Calculated properties

At the DFT (r2SCAN) level, an isolated Ga impurity in niobium gallium silicide Nb$_{48}$GaSi$_{15}$ (P1, no. 1) shows a dopant heat of solution ΔH$_{sol}$ of -0.90 eV, a dopant solution energy at the solubility limit of 0.43 eV, a change in supercell volume induced by a single dopant atom of 2.1 Å^3 and an E$_{b}$ (solute–vacancy) of 0.03 eV.

According to hybrid DFT (HSE06), CuSbS (Pnma, no. 62) has a mean atomic volume of 22.9 Å^3/atom.

According to DFT (r2SCAN), CdLi$_{2}$SiS$_{4}$ (Pmn2$_{1}$, no. 31) has a shear modulus G of 19 GPa and a Young's modulus of elasticity of 50 GPa.

According to DFT-PBEsol, the hafnium aluminum carbide Hf$_{2}$Al$_{4}$C$_{5}$ (R-3m, no. 166) has a shear modulus G of 133 GPa and a Young's modulus of elasticity of 326 GPa.

At the DFT (r2SCAN) level, Mg3Pt2Al (Fd-3m) shows a degree of elongation of the equilibrium particle shape of 1, an equilibrium morphology flatness of 1, a percentage of total facet area from the dominant form in the equilibrium morphology of 44 %, a Wulff-averaged surface energy of 1.29 J/m², an E$_{f}$ of a 5 nm nanoparticle of -0.680 eV atom⁻¹ and a Wadell sphericity of the Wulff polyhedron of 0.96.

According to DFT (r2SCAN), Tb3Fe2Ni7 (R-3m) (remark: 4f moments left out) has a maximum local magnetic moment of 2.90 μB, a magnetization of 0.00 T, a spin polarization ratio at the Fermi energy (absolute value) of 0.00 % and an energy advantage of parallel spin alignment over the best alternative arrangement of -10 meV per magnetic atom.

At the hybrid DFT (HSE06) level, the magnesium manganese fluoride Mg$_{2}$MnF$_{6}$ (P4$_{2}$/mnm, no. 136) shows a calculated band gap of 5.45 eV.

According to DFT (r2SCAN), the Ta-Nb compound Ta$_{4}$Nb$_{3}$ (R-3m, no. 166) has a shear modulus G of 53 GPa and a Young's modulus of elasticity of 145 GPa.

At the HSEsol level, AlSc$_{7}$Ag$_{8}$Cs$_{16}$Br$_{48}$ (Fm-3m, no. 225) shows a density ρ of 4.64 g/cc and a formation energy with respect to competing phases of 9 meV/atom.

At the r2SCANh level, Cd$_{7}$Si$_{8}$As$_{5}$P$_{12}$ (P1, no. 1) (no spin) shows a ΔH$_{f}$ of -0.20 eV atom⁻¹.

According to the study of doping limits (r2SCAN+rVV10, against HSE06's band edges), the zinc beryllium telluride ZnBe$_{3}$Te$_{4}$ (P-43m, no. 215) has a CBM energy minus n-type Fermi-level pinning energy of 0.806 eV and a p-type doping limit relative to the valence band maximum of -0.82 eV.

According to DFT (r2SCAN), ReTi$_{12}$Zr$_{3}$Ba$_{16}$O$_{48}$ (R3m, no. 160) has a ΔH$_{f}$ of -3.38 eV atom⁻¹.